First-principles data

DFT (r2SCAN) predicts that RbNbCl6 (space group R-3, rhombohedral) (remark: doubtful) has an electron effective mass of 2.18 m0. r²SCAN+D3(BJ) gives MgYCuP2 (space group P3m1, trigonal) a hole effective mass (harmonic mean over directions) of 0.285 m0.